| crystal | case | method | remark | result |
|---|---|---|---|---|
| single nickel adatom on copper (110) subjected to 3% in-plane biaxial compression | - | r2SCAN+rVV10 | - | energy change on exchange with a surface atom -0.266 eV |
| Pd in place of one Ru atom 3.9 Å below the stepped Ru(10-15) surface | - | BEEF-vdW on rescaled rev-vdW-DF2 geometries | the same calculation in rev-vdW-DF2 missed its lab check on pure metals | substitution energy (Pd taken from solid Pd, Ru returned to solid Ru) 0.56 eV |
| amorphous Al₂O₃/amorphous In₃GaZn₂O₈ heterostructure | O atom (bonded to 3 Al at 1.77 to 1.88 Å; 2.4 Å from the defect's centre; 2.7 Å into the amorphous Al2O3 from the interface) at an O vacancy (charge +2; 3.3 Å into the amorphous Al2O3 from the interface) in a stack | HSE06 ΔSCF | atoms' shifts narrowly missed their lab check; one small model of the interface; includes a wider rearrangement of the stack | core-level O 1s binding-energy shift (relative to the same atom without the defect) 1.02 eV |
| gaseous PdCp2 | name: bis(cyclopentadienyl)palladium | ωB97X-D3(BJ) | a ground state's spin is unsure | Hirshfeld charge on the Pd atom 0.68 e; Hirshfeld charge on each cyclopentadienyl ligand -0.34 e; Hirshfeld spin population on the Pd atom 0.99; Hirshfeld spin population on each cyclopentadienyl ligand 0.51 |